Within ωB97X-D3(BJ), gaseous CoOF⁺ (quartet, cation of: fluorooxocobalt) (remark: a ground state's spin is unsure) is found to have a Co–O separation of 1.684 Å, a Co–F separation of 1.666 Å and a F–Co–O angle of 148 °.
The reaction O-MoCl4* + GeH4 → O-MoHCl3* + GeH3Cl (ligand swap with a co-reactant; following O-H* + MoCl5 → O-MoCl4* + HCl; the grafted Mo is bonded to one O of the surface) on hydroxylated (101) surface of α-cristobalite SiO<sub>2</sub>, 4.9 OH nm⁻², all single silanols (1.63 nm² surface cell) was studied in HSE06-D3(BJ)//r2SCAN+rVV10 (remark: not checked against measurements), where its energy of adsorption before reaction, with negative values for bound states equals -0.19 eV, its reaction energy from separated reactants to separated products equals 0.24 eV, its ΔE<sub>rxn</sub> from the separated reactants to the adsorbed products, prior to desorption equals -0.37 eV and its energy needed to release the adsorbed product into the gas phase equals 0.61 eV.
substitutional W (Ru site, 2.2 Å deep) in Ru/Si-terminated RuSi(110) (CsCl prototype) was studied in BEEF-vdW on rescaled rev-vdW-DF2 geometries (remark: the same calculation in rev-vdW-DF2 missed its lab check on pure metals), where its ΔE<sub>sub</sub> (W from W(s), Ru to Ru(s)) equals 2.12 eV and its E<sub>segr</sub> from a like site at 4.2 Å depth to this site (negative if exothermic) equals 0.32 eV.
Within HSE06 on r2SCAN geometries, a Ga atom (bonded to 4 O; 3.91 Å from the defect) at interstitial H (charge -1; as H on metal; nearest metals Zn at 1.6 Å, Zn at 1.8 Å, Zn at 3.3 Å, Ga at 3.4 Å and Ga at 3.7 Å) in low-density amorphous structure of InGaZnO<sub>4</sub> at 5.24 grams per cubic centimetre (remark: such values missed their lab check; a learned potential made the glass; usually not the lowest form at this charge) is found to have a ⁷¹Ga quadrupole coupling constant (C_Q) of 21.2 MHz.
e + SnF<sub>3</sub>(OH) → OH + SnF<sub>3</sub>+ + 2e (dissociative ionization, gas phase) was studied in ωB97M-V//ωB97X-D3(BJ) (remark: not checked against measurements), where its reaction threshold energy from thermochemistry at 0 K equals 13.75 eV.
RuO<sub>4</sub> on an initially clean (010) face of NiSi, orthorhombic Pnma cell, shortest axis b (non-dissociative adsorption, θ = 0.89 nm⁻²) was studied in rev-vdW-DF2 (remark: not checked against measurements; may include a relaxation of the slab itself; partly dissociated, with a bond stretched by over 18%; the thin slab distorts; the surface is metastable, as it has a lower form; at best metastable, as a reacted form is lower in r2SCAN+rVV10), where its binding energy to the surface (negative if bound) equals -6.82 eV.
Sn substituting for Te (Sn<sub>Te</sub>) in α-germanium monotelluride was studied in r2SCAN+rVV10 with HSE06 band edges (remark: this method missed its lab check), where its highest thermodynamically stable charge state equals 0.00 e and its lowest thermodynamically stable charge state equals -2 e.
Within ωB97M-V/SMD//B3LYP-D4 with no outer waters, the aqueous species HfCl(OH)(H<sub>2</sub>O)<sub>6</sub>²⁺ (dodecahedral geometry, singlet state) is found to have an IAO partial charge of Hf of 1.66 e, a q<sub>IAO</sub>(Cl ligand) of -0.51 e, an average IAO charge per water ligand of 0.21 e, an IAO fragment charge of the hydroxido ligand of -0.42 e and a most positive IAO partial charge among the hydrogen atoms of 0.448 e.
Within HSE06 ΔSCF on r2SCAN+rVV10 geometries, a C atom (bonded to 3 C and La; one of 3 alike) of gaseous tris(isopropylcyclopentadienyl)lanthanum (La(iPrCp)3) (in the isolated-molecule limit) (remark: its lab check passed, but lacked some of these elements) is found to have a C 1s ionization potential (IP, relative to vacuum, aligned to one experimental line) of 289.45 eV and a C 1s binding energy shift relative to C bonded to 4 H in gas-phase CH<sub>4</sub> of -1.39 eV.
An O atom (bonded to 1 In, 1 Ga and 2 Zn; 3.91 Å from the defect) at an O vacancy holding one H (charge +1; as H on metal; the missing O was bonded to 1 In and 2 Ga; nearest metals Ga at 2.0 Å, In at 2.0 Å, Ga at 2.4 Å, Ga at 3.5 Å and Zn at 3.5 Å) in amorphous mixed oxide of indium, gallium and zinc in the atomic proportions 2:3:1 was studied in LAK on r2SCAN geometries (remark: such values missed their lab check; a learned potential made the glass), where its NQCC C_Q for ¹⁷O equals 2.73 MHz.
Within PBE0-D3(BJ)/SMD//B3LYP-D4, the Ti-N bond-breaking reaction in wet etching of an oxidized titanium nitride surface (modeled as the cluster Ti(OH)<sub>3</sub>-NHTi(OH)<sub>3</sub>) by aqueous H<sub>2</sub>PO<sub>4</sub>⁻ (3 additional explicit H₂O, etchant at 1 mol L⁻¹, path starting with binding of the new group at the metal center) (remark: this method missed its lab check; the metal has fewer neighbors than in many solids, so may react far more easily than its film; the metal may hold too few waters; ωB97M-V's barriers on metals are below measured ones; forms with a further bridge, which can be much lower, were left out) is found to have an activation free energy at 25 °C (largest rise from the reactants or any earlier minimum) of 23.8 kJ mol⁻¹ and a common logarithm of the transition-state theory (TST) rate per bond per second in 1 molar etchant at 25 °C of 8.6.
Within rev-vdW-DF2//r2SCAN+rVV10, AlMe2Cl adsorbed on bare Ge(100), with buckled dimers (p(2×2)) (coverage 0.78 per nm², intact) (remark: the same calculation in r2SCAN+rVV10 missed its lab check; at best metastable, as a reacted form is lower in r2SCAN+rVV10) is found to have an adsorption energy relative to half a free dimethylaluminum chloride molecule, [AlMe2Cl]2 of -0.64 eV.